[TM] InAl2P2As, (100) film, about 8 Å thick (on the ordered crystal's own axes): ionisation energy = 5.44 eV